With PBE, we obtain for Mg2AlIn in P2/m an average DOS within approximately ±0.4 eV of the Fermi level of 0.377 states/eV per atom.